Simulation summary

Compound  Case  Theory  Remark  Result
Si(110)-H surface  reaction Si3H8(g) + H* → SiH3* + Si2H6(g) (exchange with a surface group; the molecule's Si atom gives one of its own H atoms to the leaving group, and takes the surface's) at a surface Si atom, A = 1.25 nm² per surface cell  transition-state theory on rev-vdW-DF2//r2SCAN+rVV10  not checked against measurements  log₁₀ of the first-order rate constant for reaction from the adsorbed state, in s⁻¹, at 800 °C 4.5; log₁₀ of the first-order rate constant for reaction from the adsorbed state, in s⁻¹, at 1000 °C 5.7
H-terminated Si(001)-(2×1) with one monolayer of Ge on top, bare only at the reaction site  reaction AsHC(CH3)3* → AsH2* + CH2C(CH3)2(g) (β-hydride elimination; the group's β H atom goes to the As atom that bore the alkyl) at the two atoms of one dimer (Ge-AsHC(CH3)3 and Ge-H), A = 2.36 nm² per surface cell  transition-state theory on HSE06-D3(BJ)//r2SCAN+rVV10  not checked against measurements; a lower path may exist; a structure isn't fully relaxed  log10 of the rate constant in s⁻¹ at 400 °C -3.3; log10 of the rate constant in s⁻¹ at 600 °C 0.7; log10 of the rate constant in s⁻¹ at 800 °C 3.3; log10 of the rate constant in s⁻¹ at 1000 °C 5.0
α-cristobalite SiO2(101) terminated by 4.9 non-geminal single silanol groups per nm²  reaction O-Mg(C5H5)* + H2O + H2O → O-Mg(OH)* + CpH + H2O (co-reactant's ligand exchange; following O-H* + MgCp2 → O-Mg(C5H5)* + CpH; the grafted Mg is bonded to one O and one OH of the surface), A = 1.63 nm² per surface cell  transition-state theory on ωB97M-V//r2SCAN+rVV10  r2SCAN+rVV10 missed its lab check on barriers; the products lie above the transition state  log₁₀ of the first-order rate constant for reaction from the adsorbed state, in s⁻¹, at 100 °C -5.0; log₁₀ of the first-order rate constant for reaction from the adsorbed state, in s⁻¹, at 200 °C -1.3; log₁₀ of the first-order rate constant for reaction from the adsorbed state, in s⁻¹, at 300 °C 1.0; log₁₀ of the first-order rate constant for reaction from the adsorbed state, in s⁻¹, at 400 °C 2.7